Compound  Space group  Method  Remark  Result
Ba2SrCa  R3m  SevenNet-l3i5 (machine-learned potential)  -  lowest optical phonon at the zone centre (negative if imaginary) 25.90 cm⁻¹
Ba2 N3 P1  P-1  PBEsol  -  lowest optical phonon at the zone centre (negative if imaginary) 75.46 cm⁻¹
Cs2 H2 S4 Th1  P-1  PBEsol  -  lowest optical phonon at the zone centre (negative if imaginary) 35.28 cm⁻¹
NaBi2NbO6  P21/c  PBEsol  -  lowest optical phonon at the zone centre (negative if imaginary) 29.16 cm⁻¹
hafnium gallium nitride Hf2GaN  P63/mmc  PET-MAD-S 1.6 (machine-learned potential)  -  lowest optical phonon at the zone centre (negative if imaginary) 57.89 cm⁻¹
Se1 Te3 W2  Cm  rVV10  -  lowest optical phonon at the zone centre (negative if imaginary) 20.28 cm⁻¹
intermetallic Ti3Mo5  C2/m  PBEsol  -  lowest optical phonon at the zone centre (negative if imaginary) 151.7 cm⁻¹
intermetallic Y4ScAg5  P4/mmm  PET-OMAD-S (machine-learned potential)  -  lowest optical phonon at the zone centre (negative if imaginary) 41.96 cm⁻¹
ScRhPtIn  I-4m2  PBEsol  -  lowest optical phonon at the zone centre (negative if imaginary) 115.9 cm⁻¹
intermetallic Ru5Ir4  I4/mmm  PBEsol  -  lowest optical phonon at the zone centre (negative if imaginary) 132.2 cm⁻¹
Cl1 O2 Sb1 Sr1  Cmcm  SevenNet-0+D3(BJ) (machine-learned potential)  -  lowest optical phonon at the zone centre (negative if imaginary) 93.35 cm⁻¹
intermetallic TiPt2Ga  P63/mmc  PBEsol  -  lowest optical phonon at the zone centre (negative if imaginary) 47.13 cm⁻¹
intermetallic CoPdAu2Sn4  C2/m  MACE-MPA-0 (machine-learned potential)  -  lowest optical phonon at the zone centre (negative if imaginary) 49.42 cm⁻¹
L12 Co3Pd  -  MACE-MPA-0 (machine-learned potential)  -  lowest optical phonon at the zone centre (negative if imaginary) 92.26 cm⁻¹
intermetallic CoCu7  P21/m  r2SCAN  doubtful  lowest optical phonon at the zone centre (negative if imaginary) 42.98 cm⁻¹
B1 F6 In1 Sr1  P1  rVV10  -  lowest optical phonon at the zone centre (negative if imaginary) 34.21 cm⁻¹
Pd4Ni5  I4/mmm  PBEsol  -  lowest optical phonon at the zone centre (negative if imaginary) 112.9 cm⁻¹
Ta4Mo  I4/m  PBEsol  -  lowest optical phonon at the zone centre (negative if imaginary) 120.6 cm⁻¹
Br2 Cl4 Fr2 Po1  I4/mmm  PBEsol  -  lowest optical phonon at the zone centre (negative if imaginary) 27.81 cm⁻¹; mean electronic relative permittivity 3.564; long-wavelength refractive index (mean over directions) 1.888; birefringence (extraordinary less ordinary index) 0.076
intermetallic La4Zn3Ga  R-3m  PBEsol  -  lowest optical phonon at the zone centre (negative if imaginary) 61.82 cm⁻¹
thallium tungsten bromide Tl2WBr6  I4/m  PBEsol  -  lowest optical phonon at the zone centre (negative if imaginary) 20.94 cm⁻¹
manganese cobalt germanide MnCoGe  P-62m  PBEsol  -  lowest optical phonon at the zone centre (negative if imaginary) 83.96 cm⁻¹
intermetallic BaCuBi  P-6m2  PBEsol  -  lowest optical phonon at the zone centre (negative if imaginary) 73.27 cm⁻¹
intermetallic MnRhCoZn  F-43m  PBEsol  -  lowest optical phonon at the zone centre (negative if imaginary) 197.6 cm⁻¹